Computed values

zinc blende indium phosphide (No. 216), Rh at the In position, lowest formation energy configuration for each q
functional: DD-r2SCAN
relaxation volume (charge -1, Fermi level at the valence band top): -13.9 Å³
relaxation volume (charge -1, Fermi level at the conduction band bottom): -27.9 Å³
slope of the formation energy with tensile biaxial strain in the (001) plane (charge -1, Fermi level at the valence band top): 56 meV/%
slope of the formation energy with tensile strain under uniaxial stress along [110] (charge -1, Fermi level at the valence band top): 28 meV/%

cubic scandium oxide, N at the O position neighboring F at the O position, lowest formation energy configuration for each q
functional: hybrid DFT (HSE06)
remark: not checked against measurements
relaxation volume (charge +1, Fermi level at the valence band top): 3.7 Å³
relaxation volume (charge +1, Fermi level at the conduction band bottom): 5.0 Å³